PBE0-D3(BJ)//ωB97X-D3(BJ) gives gaseous MnCp(OH)⁺ (quintet, cation of: (cyclopentadienyl)(hydroxo)manganese) an E(triplet) − E(quintet) of 0.58 eV. transition-state theory on rev-vdW-DF2//r2SCAN+rVV10 predicts that RuO4 adsorbed on a full inhibitor layer of methanethiol (bound by MeSH → CH3S* + ½ H2; 6.3 per nm²) on bare Ru(0001) (1.57 nm² cell, gas at 10 Pa) (remark: not checked against measurements; the adsorbed precursor is ionized, so this holds only at about one per cell; with estimated vibrations) has a log10(θ) at adsorption-desorption equilibrium for the intact molecule, 250 °C, reactions ignored of -0.3. rev-vdW-DF2 gives the reaction RuSi(s) + RuCl4(g) → 2 Ru(s) + SiCl4(g) (remark: this method missed its lab check, putting depositions too far uphill) an electronic contribution to the reaction energy of -3.69 eV, a ΔG_rxn (200 °C, each gas at 1 bar) of -3.50 eV, a ΔG_rxn (300 °C, each gas at 1 bar) of -3.47 eV and a ΔG_rxn (400 °C, each gas at 1 bar) of -3.43 eV. r2SCAN on HSE06 geometries gives a substitutional iron impurity at the titanium site in anatase titanium dioxide [#141] (charge +2, spin 2, about Cs symmetry, nucleus: O with 1 Fe at 1.78 Å and 2 Ti at 2.03 to 2.06 Å, 1.78 Å from the atom with the most spin) (remark: a lower, rearranged state exists; in a test radical the isotropic part was over 25% off the all-electron value) an a_iso(¹⁷O) of -3.80 MHz and an axial component of the ¹⁷O hyperfine tensor, (A∥ − A_iso)/2 of 5.03 MHz. r2SCAN+rVV10 predicts that the etch step (*Si)GeCl3 → *SiCl + GeCl2(g) (GeCl2 leaving; once the site has reacted with 2 Cl2) on Si0.5Ge0.5(100)-(2×1) slab with every dimer atom bonded to a single Cl (at a site where one Ge atom starts bonded to Cl at 2.17, Cl at 2.17, Cl at 2.17, Si at 2.52 Å, 1.22 nm² cell) (remark: includes the strain of a crowded layer; one random arrangement of the alloy) has a zero-point correction to the activation barrier (from an intermediate) of -0.02 eV and a ZPE correction to the reaction energy toward the non-interacting products of -0.03 eV. rev-vdW-DF2 on r2SCAN+rVV10 geometries gives one K atom on free-standing monolayer 1T-HfSe2 with one Se vacancy in the upper face (remark: the same calculation in r2SCAN+rVV10 missed its lab check; a site away from the opening is lower) an E_ads at the most favorable site, referenced to the isolated atom, positive for binding of 2.19 eV and an energy relative to an adatom on the pristine sheet at its deepest site of 0.31 eV. r2SCAN+rVV10 predicts that B-doped wurtzite Al0.75Sc0.25N with B on 8.33% of cation sites ((0001) film at -3% biaxial strain, one quasi-random Al32Sc12B4N48 cell) (remark: not checked against measurements) has an a-axis lattice constant of 3.110 Å and a c-axis lattice parameter of 5.095 Å. r²SCAN gives an O atom (bonded to 1 In, 1 Ga and 1 Zn; 3.19 Å from the defect) at an O vacancy holding two H (charge 0; as two H on metals; the missing O was bonded to 2 Ga and 1 Zn; nearest metals Ga at 1.9 Å, Zn at 2.1 Å, Ga at 2.2 Å, In at 3.4 Å and Ga at 3.7 Å) in low-density a-InGaZnO4 (ρ = 5.24 g/cm³) (remark: not checked against measurements; a learned potential made the glass; with the core hole its sign may differ) an initial-state contribution to the O 1s binding energy shift from the average over O atoms in the defect-free film of -0.09 eV and an O 1s binding energy shift in the initial-state approximation, relative to the same atom without the defect of 0.08 eV. B2GP-PLYP-D3(BJ)//ωB97X-D3(BJ) gives the gas-phase dissociative electron attachment e⁻ + CoCl(tmeda) → Co(tmeda) + Cl⁻ (tmeda: tetramethylethylenediamine) (remark: not checked against measurements; a ground state's spin is unsure; an electronic state is unsure) a thermochemical threshold at 0 K of 2.09 eV. PBEsol on rescaled r2SCAN geometries (VASP) gives Se on Sb's site at the intrinsic stacking fault on (111) in InSb [F-43m] (charge +1, relative to its site in the bulk on the polar fault's lower-energy side) (remark: not checked against measurements; uncertain by about 0.005 eV from the potential step across the fault) a relative energy of the site in a hexagonally stacked layer 0.5 Å from the fault centre towards the anion-terminated face of -0.018 eV and a site energy at 3.3 Å from the fault center toward the cation face (hexagonal stacking) of -0.008 eV. r²SCAN predicts that monoclinic P21/c Hf0.5Zr0.5O2 doped with 6.25% Ge on the cation sites (clamped to the polar phase's (111) plane at 0% biaxial strain, in its own lowest orientation, one quasi-random Hf15Zr15Ge2O64 cell) (remark: not checked against measurements; the monoclinic phase is strongly distorted) has a total energy relative to the ferroelectric orthorhombic (Pca2_1) film of 3.3 meV per formula unit. r²SCAN predicts that a suspended (110)-oriented film, 1.9 nm in thickness, of ruthenium aluminide [#221] (9 atomic layers, with 7.9 H atoms/nm² adsorbed in an ordered layer on the top face, 300 K, current along [001]) (remark: not checked against measurements; a slightly lower magnetic state may exist) has a width-normalised ballistic conductance for a chemical potential shift of -0.2 eV of 28.6 G₀/nm, a width-normalised ballistic conductance for a chemical potential shift of -0.1 eV of 28.7 G₀/nm, a width-normalised ballistic conductance for a chemical potential shift of +0.1 eV of 26.4 G₀/nm and a width-normalised ballistic conductance for a chemical potential shift of +0.2 eV of 23.8 G₀/nm. CCSD(T)//ωB97X-D3(BJ) gives the gas-phase dissociative electron attachment e⁻ + Ga(vinyl) → Ga + C2H3⁻ (remark: not checked against measurements) a thermochemical threshold at 0 K of 2.38 eV. harmonic transition-state theory on RPBE//rev-vdW-DF2 gives dissociative splitting of N2(ads) to 2 N(ads) over Si-terminated CoSi2 (111) (remark: the surface itself rearranges; a much lower path may exist) a log10 of the forward rate constant in s⁻¹ at 200 °C of -22.0, a log10 of the forward rate constant in s⁻¹ at 300 °C of -16.6, a log10 of the forward rate constant in s⁻¹ at 400 °C of -12.8, a log10 of the backward rate constant in site⁻¹ s⁻¹ at 300 °C and unit coverages of 3.8 and a common logarithm of the reaction probability per molecule striking the surface from the gas at 300 °C of -30.1. r²SCAN predicts that one Cu atom dissolved in the fluorosilicate dielectric (SiOF) with 7% F (charge -1, mean over cells' lowest sites) (remark: the glass is a bond-switching model) has a Bader effective charge of Cu, positive for electron loss of 0.18 e and a net spin magnetization of 0 μB. HSE gives As on Zr's site in monoclinic ZrO2 [P21/c] (charge -2, spin 1/2, about C1 symmetry, nucleus: O with 3 Zr at 2.05 to 2.16 Å, 2.42 Å from the atom with the most spin) (remark: this charge is never the stable one) an oxygen-17 hyperfine interaction tensor eigenvalue closest to zero of -19.7 MHz, a ¹⁷O A-tensor eigenvalue of intermediate magnitude of -20.1 MHz, a largest-magnitude principal value of the ¹⁷O hyperfine tensor of -33.9 MHz and a core correction A1c to the ¹⁷O Fermi-contact hyperfine coupling of 3.08 MHz.